gas-phase reaction MoBr5 + NH3 → MoBr4(NH2) + HBr by PBE0-D3(BJ) => magnitude of the transition state's imaginary frequency 297 cm-1, N-H distance in the transition state (breaking bond) 1.211 Å, Mo-Br distance in the transition state (breaking bond) 3.792 Å, Br-H distance in the transition state (forming bond) 1.748 Å, Mo-N distance in the transition state (forming bond) 2.057 Å
gas-phase reaction SiHBr3 → SiBr2 + HBr by PBE0-D3(BJ) => magnitude of the transition state's imaginary frequency 722 cm-1, Si-Br distance in the transition state (breaking bond) 2.735 Å, Si-H distance in the transition state (breaking bond) 1.641 Å, Br-H distance in the transition state (forming bond) 1.722 Å
gas-phase reaction Ga(OMe)3 + H2S → Ga(OMe)2(SH) + MeOH by PBE0-D3(BJ) => magnitude of the transition state's imaginary frequency 480 cm-1, S-H distance in the transition state (breaking bond) 1.480 Å, Ga-O distance in the transition state (breaking bond) 1.868 Å, O-H distance in the transition state (forming bond) 1.466 Å, Ga-S distance in the transition state (forming bond) 2.487 Å
gas-phase reaction PH3 + HF → PH2F + H2 by PBE0-D3(BJ) => magnitude of the transition state's imaginary frequency 1339 cm-1, F-H distance in the transition state (breaking bond) 1.293 Å, P-H distance in the transition state (breaking bond) 1.738 Å, H-H distance in the transition state (forming bond) 0.905 Å, P-F distance in the transition state (forming bond) 1.963 Å
gas-phase reaction Ru(dmpd)2 + NH3 → Ru(dmpd)(NH2) + Hdmpd, dmpd: 2,4-dimethylpentadienyl by PBE0-D3(BJ) => magnitude of the transition state's imaginary frequency 897 cm-1, N-H distance in the transition state (breaking bond) 1.449 Å, Ru-C distance in the transition state (breaking bond) 3.487 Å, C-H distance in the transition state (forming bond) 1.269 Å, Ru-N distance in the transition state (forming bond) 2.053 Å
gas-phase reaction SnH3(OiPr) → SnH2 + iPrOH by PBE0-D3(BJ) => magnitude of the transition state's imaginary frequency 1374 cm-1, Sn-H distance in the transition state (breaking bond) 1.765 Å, Sn-O distance in the transition state (breaking bond) 2.152 Å, O-H distance in the transition state (forming bond) 1.488 Å
gas-phase reaction Ni(tmeda)Cl2 → Ni(CH3N(CH2)CH2CH2N(CH3)CH3)Cl + HCl, tmeda: tetramethylethylenediamine by PBE0-D3(BJ) (remark: a bond opens before this saddle, over an unknown barrier) => magnitude of the transition state's imaginary frequency 219 cm-1, C-H distance in the transition state (breaking bond) 1.618 Å, Ni-Cl distance in the transition state (breaking bond) 3.282 Å, Cl-H distance in the transition state (forming bond) 1.451 Å
gas-phase reaction AlH2(OSiMe3) → AlH + SiMe3(OH) by PBE0-D3(BJ) => magnitude of the transition state's imaginary frequency 1561 cm-1, Al-H distance in the transition state (breaking bond) 1.710 Å, Al-O distance in the transition state (breaking bond) 1.839 Å, O-H distance in the transition state (forming bond) 1.288 Å
gas-phase reaction GaH2Br → GaH + HBr by PBE0-D3(BJ) => magnitude of the transition state's imaginary frequency 668 cm-1, Ga-H distance in the transition state (breaking bond) 1.665 Å, Ga-Br distance in the transition state (breaking bond) 2.791 Å, Br-H distance in the transition state (forming bond) 1.765 Å
gas-phase reaction BBr3 + H2S → BBr2(SH) + HBr by PBE0-D3(BJ) => magnitude of the transition state's imaginary frequency 708 cm-1, S-H distance in the transition state (breaking bond) 1.684 Å, B-Br distance in the transition state (breaking bond) 2.386 Å, Br-H distance in the transition state (forming bond) 1.652 Å, B-S distance in the transition state (forming bond) 1.924 Å
the gas-phase reaction Hf(NMe2)4 + NH3 → Hf(NH2)(NMe2)3 + HNMe2 by PBE0-D3(BJ) => magnitude of the transition state's imaginary frequency 1221 cm-1, N-H distance in the transition state (breaking bond) 1.278 Å, Hf-N distance in the transition state (breaking bond) 2.270 Å, N-H distance in the transition state (forming bond) 1.311 Å, Hf-N distance in the transition state (forming bond) 2.307 Å
gas-phase reaction Al(CH3)2Cp → Al(CH3) + cyclo[CH(CH3)CHCHCHCH] by PBE0-D3(BJ) => magnitude of the transition state's imaginary frequency 743 cm-1, shortest Al-C distance in the transition state (breaking bond) 2.020 Å, longest Al-C distance in the transition state (breaking bond) 2.171 Å, C-C distance in the transition state (forming bond) 2.042 Å
gas-phase reaction SiH2(NMe2)2 + NH3 → SiH(NH2)(NMe2)2 + H2 by PBE0-D3(BJ) => magnitude of the transition state's imaginary frequency 1337 cm-1, N-H distance in the transition state (breaking bond) 1.279 Å, Si-H distance in the transition state (breaking bond) 1.842 Å, H-H distance in the transition state (forming bond) 1.049 Å, Si-N distance in the transition state (forming bond) 1.874 Å
the gas-phase reaction Te(NMe2)2 + NH3 → Te(NH2)(NMe2) + HNMe2 by PBE0-D3(BJ) => magnitude of the transition state's imaginary frequency 730 cm-1, N-H distance in the transition state (breaking bond) 1.429 Å, Te-N distance in the transition state (breaking bond) 2.198 Å, N-H distance in the transition state (forming bond) 1.164 Å, Te-N distance in the transition state (forming bond) 2.381 Å
gas-phase reaction Mg(NiPr2)2 → MgH(NiPr2) + iPrN=CMe2 by PBE0-D3(BJ) => magnitude of the transition state's imaginary frequency 581 cm-1, C-H distance in the transition state (breaking bond) 1.771 Å, Mg-N distance in the transition state (breaking bond) 2.084 Å, Mg-H distance in the transition state (forming bond) 1.829 Å
gas-phase reaction SnBr4 + HF → SnFBr3 + HBr by PBE0-D3(BJ) => magnitude of the transition state's imaginary frequency 454 cm-1, F-H distance in the transition state (breaking bond) 1.235 Å, Sn-Br distance in the transition state (breaking bond) 2.923 Å, Br-H distance in the transition state (forming bond) 1.612 Å, Sn-F distance in the transition state (forming bond) 2.056 Å
gas-phase reaction Al(CH3CH(CH2)CH3)I2 → Al(CH3)I2 + CH3CHCH2 by PBE0-D3(BJ) => magnitude of the transition state's imaginary frequency 477 cm-1, C-C distance in the transition state (breaking bond) 2.127 Å, Al-C distance in the transition state (breaking bond) 1.984 Å, Al-C distance in the transition state (forming bond) 2.105 Å
gas-phase reaction TeH(iBu) → Te + isobutane by PBE0-D3(BJ) => magnitude of the transition state's imaginary frequency 1015 cm-1, Te-H distance in the transition state (breaking bond) 1.721 Å, Te-C distance in the transition state (breaking bond) 2.443 Å, C-H distance in the transition state (forming bond) 1.443 Å
the gas-phase reaction Sb(NEtMe)3 + NH3 → Sb(NH2)(NEtMe)2 + HNEtMe by PBE0-D3(BJ) => magnitude of the transition state's imaginary frequency 972 cm-1, N-H distance in the transition state (breaking bond) 1.387 Å, Sb-N distance in the transition state (breaking bond) 2.219 Å, N-H distance in the transition state (forming bond) 1.199 Å, Sb-N distance in the transition state (forming bond) 2.452 Å
gas-phase reaction Si(NHMe)4 → SiH(NHMe)3 + HN=CH2 by PBE0-D3(BJ) => magnitude of the transition state's imaginary frequency 604 cm-1, C-H distance in the transition state (breaking bond) 1.980 Å, Si-N distance in the transition state (breaking bond) 1.931 Å, Si-H distance in the transition state (forming bond) 1.676 Å
gas-phase reaction TiMe4 + NH3 → TiMe3(NH2) + CH4 by PBE0-D3(BJ) => magnitude of the transition state's imaginary frequency 1359 cm-1, N-H distance in the transition state (breaking bond) 1.301 Å, Ti-C distance in the transition state (breaking bond) 2.363 Å, C-H distance in the transition state (forming bond) 1.410 Å, Ti-N distance in the transition state (forming bond) 2.081 Å
the gas-phase reaction Ta(NtBu)(NMe2)3 + HF → Ta(NtBu)F(NMe2)2 + HNMe2 by PBE0-D3(BJ) => magnitude of the transition state's imaginary frequency 192 cm-1, F-H distance in the transition state (breaking bond) 1.071 Å, Ta-N distance in the transition state (breaking bond) 2.122 Å, N-H distance in the transition state (forming bond) 1.364 Å, Ta-F distance in the transition state (forming bond) 2.716 Å
the gas-phase reaction Al(OMe)3 → AlH(OMe)2 + HCHO by PBE0-D3(BJ) => magnitude of the transition state's imaginary frequency 348 cm-1, C-H distance in the transition state (breaking bond) 2.141 Å, Al-O distance in the transition state (breaking bond) 2.000 Å, Al-H distance in the transition state (forming bond) 1.635 Å
gas-phase reaction Mo(iPr-amd)3 + NH3 → Mo(NH2)(iPr-amd)2 + HiPr-amd, iPr-amd: N,N'-diisopropylacetamidinato by PBE0-D3(BJ) => magnitude of the transition state's imaginary frequency 893 cm-1, N-H distance in the transition state (breaking bond) 1.298 Å, Mo-N distance in the transition state (breaking bond) 3.350 Å, N-H distance in the transition state (forming bond) 1.243 Å, Mo-N distance in the transition state (forming bond) 2.148 Å